First-principles data

formula & space group & theory & mh* at 18° from [101̄] [mₑ] & mh* at 9° from [101] [mₑ] & hole mass along the b-axis [mₑ] \\
\hline
CaY₂F₈ & C2/m & r2SCAN meta-GGA & 2.5 & 15 & 18 \\